{"compound": "Ti3Ru2Sn3", "space_group": "P-62m", "system": "neutral Sn-on-Ru antisite, 24-atom cell, from the pure elements", "method": "PBEsol", "E_form [eV]": 1.4}
{"compound": "orthorhombic Sc₅Si₂Sb", "space_group": "Fmmm", "system": "V(Sb)⁰ defect, 32-site supercell, all Δμ = 0 relative to the elemental phases", "method": "HSE06", "remark": "doubtful: it includes the strain energy of another functional's geometry", "E_form [eV]": 4.5}
{"compound": "monoclinic GeSiCSn", "space_group": "Pm", "system": "V(Sn)⁰ defect (site 1 of 2), 32-site supercell, all Δμ = 0 relative to the elemental phases", "method": "PET-OMat-S (machine-learned potential)", "E_form [eV]": 0.0}
{"compound": "orthorhombic MoO₃ (molybdic anhydride)", "space_group": "Pnna", "system": "Liᵢ⁰ defect, 32-atom supercell, Mo-rich conditions", "method": "PET-OMAD-S (machine-learned potential)", "E_form [eV]": -2.8}
{"compound": "hexagonal Rh₆HfSi₄", "space_group": "P6̄m2", "system": "V(Si)⁰ defect (9-fold site), 33-site supercell, all Δμ = 0 relative to the elemental phases", "method": "PET-OMat-S (machine-learned potential)", "E_form [eV]": 3.8}
{"compound": "Ti2PtNiGe2", "space_group": "Pm", "system": "neutral Pt vacancy (site 2 of 4), 48-atom cell, from the pure elements", "method": "LDA", "remark": "doubtful: it includes the strain energy of another functional's geometry", "E_form [eV]": 3.3}
{"compound": "triclinic ScY₃La₂Te₆", "space_group": "P1̄", "system": "Sc(Y)⁰ defect (site 2 of 2), 36-site supercell, all Δμ = 0 relative to the elemental phases", "method": "MACE-MPA-0 (machine-learned potential)", "E_form [eV]": 0.5}
{"compound": "monoclinic Sn₂Cu₂Au₃Ag", "space_group": "Pm", "system": "V(Ag)⁰ defect, 32-site supercell, all Δμ = 0 relative to the elemental phases", "method": "r2SCAN+D3(BJ)", "remark": "doubtful: it includes the strain energy of another functional's geometry", "E_form [eV]": 0.4}
{"compound": "hexagonal ZnZr₂N", "space_group": "P6₃/mmc", "system": "V(Zn)⁰ defect, 32-site supercell, all Δμ = 0 relative to the elemental phases", "method": "HSE06", "remark": "doubtful: it includes the strain energy of another functional's geometry", "E_form [eV]": 2.4}
{"compound": "cubic PdFe₄Hf", "space_group": "F4̄3m", "system": "V(Fe)⁰ defect, 24-site supercell, all Δμ = 0 relative to the elemental phases", "method": "PBEsol", "E_form [eV]": 1.9}
{"compound": "trigonal ZrHf₃S₅Se₃", "space_group": "P3m1", "system": "S(Se)⁰ defect (site 3 of 3), 36-site supercell, all Δμ = 0 relative to the elemental phases", "method": "PBEsol", "remark": "doubtful: it includes the strain energy of another functional's geometry", "E_form [eV]": -0.5}
{"compound": "tetragonal Zn₂PdZr₃", "space_group": "P4/mmm", "system": "Zr(Zn)⁰ defect, 24-site supercell, all Δμ = 0 relative to the elemental phases", "method": "r2SCAN+rVV10", "E_form [eV]": 1.0}
{"compound": "trigonal ZnAuLaAs₂", "space_group": "P3m1", "system": "As(Zn)⁰ defect, 45-site supercell, all Δμ = 0 relative to the elemental phases", "method": "PET-MAD-S 1.6 (machine-learned potential)", "E_form [eV]": 1.8}
{"compound": "rhombohedral Al₄InP₄As", "space_group": "R3m", "system": "In(Al)⁰ defect (site 2 of 4), 40-site supercell, all Δμ = 0 relative to the elemental phases", "method": "r2SCAN+D3(BJ)-ATM", "E_form [eV]": 0.8}
{"compound": "Hf2ZrIrAu2Al3", "space_group": "Amm2", "system": "neutral Au vacancy, 36-atom cell, from the pure elements", "method": "r2SCAN+SOC", "remark": "doubtful: it includes the strain energy of another functional's geometry", "E_form [eV]": 3.4}
{"compound": "tetragonal AuTaHf₂", "space_group": "P4/mmm", "system": "V(Ta)⁰ defect, 32-site supercell, all Δμ = 0 relative to the elemental phases", "method": "r2SCAN+rVV10+SOC", "remark": "doubtful: it includes the strain energy of another functional's geometry", "E_form [eV]": 2.3}